Simulation summary

With PET-OMat-S (machine-learned potential), we obtain for rhombohedral GaAl$_2$BAs$_4$ (R3m) an average volume per atom of 21.2 Å³/atom.

With GGA-PBEsol, we obtain for BaRh3B2 (P6/mmm) a density of states within about 0.2 eV of the Fermi energy of 0.304 states/eV per atom, a G$_H$ of 100.9 GPa, an isotropic Young's modulus in the Voigt–Reuss–Hill (VRH) scheme of 258.2 GPa, an elastic stiffness coefficient c$_{11}$ of 333.2 GPa, an elastic stiffness coefficient c$_{12}$ of 130.2 GPa and an elastic stiffness coefficient c$_{13}$ of 108.1 GPa.

Calculations on monoclinic Gd$_2$Si$_2$O$_7$ (gadolinium disilicate) (C2/m) with PBEsol+SOC yield a magnetization M of 1.26 μB per atom.

Calculations on tetragonal Ba$_2$YAgO$_4$ (P4/mmm) with MACE-MPA-0+D3(BJ) (machine-learned potential) yield a lowest zone-center optical phonon frequency (negative if imaginary) of -48.17 cm^-1.

Calculations on fcc calcium metal (uniaxial strain ε = +1.5% along [111]) with LDA yield a resistivity–mean free path product in the basal plane of 12.99 10⁻¹⁶ Ω m², a c-axis resistivity–mean free path product of 14.95 10⁻¹⁶ Ω m², an E$_{strained}$ − E$_{unstrained}$ of 0.745 meV atom⁻¹ and a uniaxial stress (tension positive) of 0.516 GPa.

With LDA, we obtain for cubic ordered Na$_2$Se$_{0.25}$S$_{0.75}$ (Pm$\bar{3}$m) (remark: doubtful: it includes the strain energy of another functional's geometry) an enthalpy of mixing ΔH$_{mix}$ from the Fm$\bar{3}$m end members Na$_2$S and Na$_2$Se of 3.201 meV atom⁻¹.

With MACE-MPA-0 (machine-learned potential), we obtain for tetragonal MoRh$_2$Al (I4/mmm) a lowest zone-center optical phonon frequency (negative if imaginary) of 54.22 cm^-1.

Calculations on hexagonal RbBrF$_2$ (P6$_3$/mmc) with BEEF-vdW yield an average volume per atom of 29.4 Å³/atom.